When Mg2Ir2LiZn3 (space group C222, No. 21) is calculated with PBEsol (remark: doubtful: the cell and its end members may not have kept one structure), the ΔH_mix relative to MgIrZn2 (I4/mmm) and MgIrLi2 (I4/mmm) is -26.24 meV per atom.